Simulation summary

Within r²SCAN, corundum-type gallium(III) oxide is found to have an ε_∞ (r2SCAN) of 4.01. Measurements on Ga2O3 (R-3c) find an electronic permittivity of 3.69 (α, corundum).

Zr3O3N2 (Cmcm, #63) (temperature: 1200) was studied in PET-MAD, by classical dynamics, where its mean linear thermal expansion coefficient from 300 to 1200 K by molecular dynamics with a universal interatomic potential equals 6.5 ×10⁻⁶ K⁻¹.